First-principles data

Nb2PtPd3 [Pmm2], +0.75% biaxial strain in the (100) plane by DFT (r2SCAN) => density of electronic states g(E) within roughly 0.2 eV on either side of the Fermi level 0.594 states/eV per atom, energy difference ΔE with respect to the unstrained lattice 2.066 meV per atom, average of the two in-plane principal stresses (tension taken as positive) 2.830 GPa
Al2B3N3P2 [R3m] by hybrid DFT (HSE06) => density of electronic states g(E) within roughly 0.2 eV on either side of the Fermi level 0.103 states/eV per atom
Co2NiGa3 [P4/mmm], -1% biaxial strain in the (001) plane by DFT-PBEsol => density of electronic states g(E) within roughly 0.2 eV on either side of the Fermi level 0.494 states/eV per atom, energy difference ΔE with respect to the unstrained lattice 0.606 meV per atom, average of the two in-plane principal stresses (tension taken as positive) -0.886 GPa
Rh2In2Sn [P-3m1] by vdW-DF3-opt1 => density of electronic states g(E) within roughly 0.2 eV on either side of the Fermi level 0.444 states/eV per atom
Pd2Pt6In [Imm2], +2.25% biaxial strain in the (100) plane, other dimensions held by DFT (r2SCAN) => density of electronic states g(E) within roughly 0.2 eV on either side of the Fermi level 1.025 states/eV per atom, energy difference ΔE with respect to the unstrained lattice 21.93 meV per atom, average of the two in-plane principal stresses (tension taken as positive) 9.326 GPa
Ni2Pd2Sn3 [Amm2], on the lattice of Ni2Cu2Sn3 by DFT-PBEsol => density of electronic states g(E) within roughly 0.2 eV on either side of the Fermi level 0.544 states/eV per atom, G_VRH 32.61 GPa, aggregate Young's modulus Y (VRH) 91.26 GPa, Poisson's ratio (Hill) 0.399, longitudinal wave velocity of the polycrystalline aggregate 4.442 km s⁻¹, polycrystalline shear wave velocity 1.820 km s⁻¹
LaCuGe [P-6m2], on the lattice of UCuGe by DFT (r2SCAN) => density of electronic states g(E) within roughly 0.2 eV on either side of the Fermi level 0.391 states/eV per atom, average band velocity magnitude at E_F 3.293 10⁵ m/s
TaPtS4 [P2/m], at 0.5 GPa by HSE06+D3(BJ) => density of electronic states g(E) within roughly 0.2 eV on either side of the Fermi level 0.430 states/eV per atom
TiGaCl6 [R-3] by DFT (LDA) => density of electronic states g(E) within roughly 0.2 eV on either side of the Fermi level 0.313 states/eV per atom, G_VRH 30.57 GPa, aggregate Young's modulus Y (VRH) 74.83 GPa, elastic stiffness c11 77.80 GPa, elastic stiffness c12 18.53 GPa, elastic stiffness c13 31.35 GPa
MoVS2Se2 [P-6m2] by HSE06+D3(BJ) => density of electronic states g(E) within roughly 0.2 eV on either side of the Fermi level 0.084 states/eV per atom, degree of spin polarisation around E_F 43.90 %, maximum atom-resolved spin moment 1.097 Bohr magnetons
AlB2-type HfB2, +2% uniaxial strain along [0001] by DFT-PBEsol => density of electronic states g(E) within roughly 0.2 eV on either side of the Fermi level 0.101 states/eV per atom, energy difference ΔE with respect to the unstrained lattice 5.019 meV per atom, uniaxial stress (tension positive) 8.414 GPa
Zr4SiN5 [R-3m] by DFT-PBEsol => density of electronic states g(E) within roughly 0.2 eV on either side of the Fermi level 0.345 states/eV per atom
As2Te5 [C2/m], +1% biaxial strain in the (100) plane by rev-vdW-DF2 => density of electronic states g(E) within roughly 0.2 eV on either side of the Fermi level 0.167 states/eV per atom, energy difference ΔE with respect to the unstrained lattice 1.622 meV per atom, average of the two in-plane principal stresses (tension taken as positive) 0.810 GPa
ScCoZn [Imma], -1% biaxial strain in the (100) plane by DFT-PBEsol => density of electronic states g(E) within roughly 0.2 eV on either side of the Fermi level 0.730 states/eV per atom, energy difference ΔE with respect to the unstrained lattice 2.038 meV per atom, average of the two in-plane principal stresses (tension taken as positive) -2.228 GPa
SnTe3 [P4/nmm] by mBEEF => density of electronic states g(E) within roughly 0.2 eV on either side of the Fermi level 0.433 states/eV per atom
AgCo4 [I4/m] by BEEF-vdW => density of electronic states g(E) within roughly 0.2 eV on either side of the Fermi level 0.956 states/eV per atom, degree of spin polarisation around E_F -69.70 %, maximum atom-resolved spin moment 1.668 Bohr magnetons